Simulation summary

* hexagonal cesium titanium bromide (CsTiBr$_3$) in P6$_3$/mmc: DFT-PBE total magnetic moment per atom 0.30 μ_B/atom
* cubic intermetallic GdTl$_3$ in Pm-3m: DFT-PBE total magnetic moment per atom 1.75 μ_B/atom
* MnSbSe2I in C2/m: DFT-HSE06 total magnetic moment per atom 1.00 μ_B/atom
* perovskite RbMnF$_3$: DFT-r2SCAN (remark: not the ground state) total magnetic moment per atom 1.00 μ_B/atom
* orthorhombic intermetallic PtNi$_2$(100) in Immm, 5.3 Å thick: DFT-PBE total magnetic moment per atom 0.65 μ_B/atom
* Fe2SnSi in P-6m2: DFT-PBEsol total magnetic moment per atom 0.54 μ_B/atom
* CoNiIn2 in P4/mmm, (110) surface, 4.4 Å film: DFT-PBEsol total magnetic moment per atom 0.31 μ_B/atom
* monoclinic niobium titanium vanadium oxide (Nb$_2$TiVO$_8$) in Cm: DFT-r2SCAN total magnetic moment per atom 0.19 μ_B/atom
* monoclinic intermetallic CoPd(001) in C2/m, 13.1 Å thick: DFT-r2SCAN total magnetic moment per atom 1.18 μ_B/atom
* intermetallic IrCoAl$_2$, (110)-oriented slab, about 8 Å thick, with silver in place of the outermost aluminum: DFT-r2SCAN total magnetic moment per atom 0.44 μ_B/atom
* rhombohedral intermetallic RhCo(11-20) in R-3m, 4.0 Å thick: AM05 total magnetic moment per atom 1.32 μ_B/atom
* RuFe2Ni in P4/mmm: DFT-PBE total magnetic moment per atom 1.68 μ_B/atom